DFT results

## bare W(110), reaction ZrCp(NMe2)3 → C11H22N3Zr* + H* (by C-H scission; ZrCp(NMe2)3 = (cyclopentadienyl)tris(dimethylamido)zirconium) at a full inhibitor layer of (dimethylamino)trimethylsilane (bound by SiMe3(NMe2) → SiC5H14N* + ½ H2; 2.0 per nm²), 1.48 nm² cell, gas at 10 Pa
transition-state theory on optB88-vdW//r²SCAN+rVV10 results
remark: not checked against measurements; a product has no bond to the surface, and might desorb; with estimated vibrations
log10(k$_{rev}$/s⁻¹) at 250 °C: 7.1

## a-Al$_{2}$O$_{3}$ (7.2 OH/nm²), reaction O-H* + GaCl3 → O-GaCl2* + HCl, A = 1.11 nm², P = 10 Pa
transition-state theory on optB88-vdW//r²SCAN+rVV10 results
remark: r2SCAN+rVV10 missed its lab check on sticking probabilities; one patch of a glass that a learned potential made; other bonds change too; the saddle covers only part of the step; the slab has a lower form
log10(k$_{rev}$/s⁻¹) at 250 °C: 9.2
log10 of the reaction probability per impingement at T = 250 °C: 0.0